Formula  Symmetry  Theory  Shear modulus [GPa]  Young's modulus [GPa]
tetragonal Tl5Al3Se8  P-42m  r²SCAN+rVV10  17  43
monoclinic NaYMgWO6  P21  r²SCAN  78  197